1. reaction RuH2(PF3)4(g) + 1/2 O2(g) → Ru(s) + 4 PF3(g) + H2O(g): rev-vdW-DF2 (remark: this method missed its lab check, putting depositions too far uphill) reaction energy (electronic) -0.30 eV, ΔG_rxn (200 °C, each gas at 1 bar) -3.03 eV, ΔG_rxn (300 °C, each gas at 1 bar) -3.58 eV, ΔG_rxn (400 °C, each gas at 1 bar) -4.11 eV
2. gaseous tetraethoxohafnium (Hf(OEt)4), Hf atom (bonded to 4 O), one molecule in free space: r²SCAN ΔSCF on r²SCAN+rVV10 geometries (remark: its lab check passed, but lacked some of these elements; its calibration, in a metal, may not carry over; less sure for a transition metal in a compound) binding energy Eb of the hafnium 4f7/2 level with respect to the vacuum level on a scale anchored to one measured peak 21.35 eV